Simulation summary

r2SCAN+rVV10 run on B2H6 adsorbed on chlorinated monoclinic HfO2(-111), with 2.3 terminal Cl and 6.9 bridging Cl per nm², coverage 0.76 per nm², intact finished: closest nonbonded contact between adsorbate H and surface Cl = 2.90 angstrom, largest B-H bond length change upon adsorption = 0.003 angstrom
binary-encounter-Bethe (BEB) theory on Hartree-Fock orbitals with an ωB97M-V threshold run on gaseous SbCl3(OMe2), name: trichloro(dimethyl ether)antimony (remark: not checked against measurements) finished: kiz (Maxwellian, Te = 2 eV) = 3.5e-16 m³/s, kiz (Maxwellian, Te = 3 eV) = 3.3e-15 m³/s, kiz (Maxwellian, Te = 5 eV) = 2.4e-14 m³/s, kiz (Maxwellian, Te = 10 eV) = 1.3e-13 m³/s
RPBE//rev-vdW-DF2 run on N2H4* → NH2NH* + H* on EtCp-precovered Ru(10-15) (1.8 EtCp/nm²), periodic surface cell of 1.69 square nanometres (remark: not checked against measurements) finished: ΔE of reaction with adsorbates at infinite separation = -0.62 eV
HSE06 run on diamond (C), Sc at a substitutional site, total spin moment of 0 μB in the +1 charge state and 1 μB in the 0 charge state (remark: the spin is unsure; may be a broken-symmetry spin state; such values missed their lab check) finished: relaxation energy in charge state +1, from the equilibrium geometry of charge state 0 = 0.13 eV, Huang-Rhys parameter for charge state +1, from the relaxed geometry of charge state 0 = 3.8, 1D effective phonon energy ħΩ, charge +1, +1/0 CCD = 34 meV, relaxation energy in charge state 0, from the equilibrium geometry of charge state +1 = 0.12 eV, Huang-Rhys parameter for charge state 0, from the relaxed geometry of charge state +1 = 3.7, 1D effective phonon energy ħΩ, charge 0, +1/0 CCD = 33 meV
DD-r2SCAN run on rutile GeO2, Ge-site Au, M_tot = 0 μ_B at q = +1, M_tot = 1 μ_B at q = 0, metastable state at q = 0 (remark: the carrier changes its orbital on the way; such barriers missed their lab check, and real ones can be far lower) finished: Marcus barrier for conduction-band electron capture by the +1 charge state = 0.39 eV, classical activation energy for hole capture at charge 0, from the CC diagram = 0.39 eV, ΔEb for h⁺ capture (Marcus), initial charge state 0 = 0.34 eV
DD-RSH-CAM run on FeSi-type RuSi [P2_13], interstitial Pd atom (remark: a lower state may be missing; a charge may not be stable; a further charge may be stable; this method missed its lab check) finished: minimum stable charge state = -1 e
rev-vdW-DF2 run on SiHCl3 adsorbed on Ni-terminated δ-Ni2Si(100) (axes b < a < c) precovered with 22.9 Ni per nm², periodic surface cell of 1.05 square nanometres (remark: this method missed its lab check on clean surfaces; an adsorbed state may be short-lived; it may split as it lands) finished: surface binding energy of the adsorbate, Eb (negative if bound) = -0.98 eV
PBEsol on HSE06 geometries run on BN [F-43m], C on B's site next to C on N's site, charge +1, spin 1/2, about Cs symmetry, nucleus: N with 4 B at 1.55 to 1.59 Å, 2.52 Å from the atom with the most spin, mean of 2 alike finished: ¹⁴N isotropic hyperfine coupling constant = 2.89 MHz, axial part b of the ¹⁴N hyperfine interaction (A∥ = a_iso + 2b) = 2.77 MHz, ¹⁴N nuclear quadrupole coupling constant = 0.27 MHz, spin density integrated over the atom's Voronoi cell = 0.044 electrons
LDA run on an α-In2Se3-type monolayer of Al2Se3, in a form that is polar, but stacked as AbBaC, on the polar form's lattice (remark: not checked against measurements) finished: relative energy with respect to the polar structure = 2.31 meV per 5-atom cell
DD-r2SCAN run on GaP, P-site Si, total spin moment of 1 μB in the 0 charge state and 0 μB in the -1 charge state finished: (0/−) thermodynamic transition level above the valence band edge = 0.25 eV, (0/−) thermodynamic transition level below the conduction band edge = 2.11 eV; vs lab value: GaP (F-43m): defect level above the valence band 0.203 eV (for Si, acceptor, on P site), defect level above the valence band 204 meV (for Si, acceptor, P site, ground state)
r2SCAN+rVV10 with PBEsol's Born charges and ε∞ run on (001) BaTiO3/BaZrO3 perovskite SL, 3 and 1 cation planes in turn, stress-free, space group Pmc21, pseudocubic axes a ≤ b, single domain at 0 K and fixed strain (remark: this method missed its lab check; the cell is polar, so this may be a frozen ferroelectric's response) finished: lowest eigenvalue of ε(0) = 23.2, middle eigenvalue of ε_static = 32.1, largest principal component of the total (electronic + ionic) static dielectric tensor = 85.3
PBE0-D3(BJ)//ωB97X-D3(BJ) run on intermediate in the gas-phase formation of CoCl(CO)3 and SiCl3CH2CHCH2 from Co(CH2CHCH2)(CO)3 and SiCl4 via ligand exchange, on the singlet surface, with no reacting bonds present except the existing Co–C and the new Co–Cl (remark: not checked against measurements) finished: enthalpy minus the summed enthalpies of the isolated reactants, all at 298 K = 126.2 kJ/mol
HSE06 on r2SCAN geometries run on amorphous phase of In-Ga-Zn-O with 3:1:2 cation stoichiometry, O atom (of a hydroxyl; neighbours Ga at 1.86 Å (which has 5 O), In at 2.11 Å (6 O); H at 1.015 Å; 1.01 Å from the defect) at interstitial H (charge +1; as a hydroxyl; nearest metals Ga at 2.3 Å, In at 2.7 Å, In at 2.7 Å, In at 2.9 Å and In at 2.9 Å) (remark: such values missed their lab check; a learned potential made the glass; includes a lasting rearrangement of the glass) finished: ¹⁷O quadrupolar coupling constant C_Q = 5.90 MHz, electric-field-gradient (EFG) asymmetry η = 0.43
HSE06 + transition-state theory with a kT/h prefactor run on oxygen vacancy near the a-Al2O3/a-SiO2 interface, 6.1 Å into the amorphous SiO2 from interface 1, total charge +1, reaction: among the atoms of Si-H-Si, a step that breaks Si-H and forms O-H (remark: one path at one site in one model; a more direct path may be much lower; may include a change elsewhere in the stack; more than one step, with one saddle converged; not checked against measurements) finished: log₁₀ of the forward reaction rate (s⁻¹) including zero-point energy at 125 °C = -27.3, log₁₀ of the forward reaction rate (s⁻¹) including zero-point energy at 400 °C = -10.6, log10 of the reverse-reaction rate per second with zero-point vibrational energy correction, 125 °C = 0.9, log10 of the reverse-reaction rate per second with zero-point vibrational energy correction, 400 °C = 6.1
RPBE//r2SCAN+rVV10 run on initially bare rutile SnO2(110), after adsorbing 0.8 HF per nm², 1.29 nm² cell (remark: sensitive to the slab's thickness) finished: surface-modification-induced change in vacuum level relative to the electrostatic potential at the slab center = 0.05 eV
r2SCAN run on SiC [P63mc], Ta on Si's site at the Si core of the basal 30° Shockley partial, 4H polytype, Burgers vector 1/3⟨1-100⟩, line along ⟨11-20⟩, glide plane (0001), core structure: glide set, with its core atoms paired along the line, one defect per 12.3 Å of line finished: nearest-neighbor distance of Ta at the dislocation core, charge state +1 = 2.00 angstrom, net atomic charge of Ta at the dislocation core from Löwdin population analysis, charge state +1 = 1.26 e, distance of the lowest-energy site from the dislocation core centre, charge state +1 = 2.6 angstrom, excess Voronoi volume of its most stable site in the clean dislocation core, for charge state +1 = 3.3 %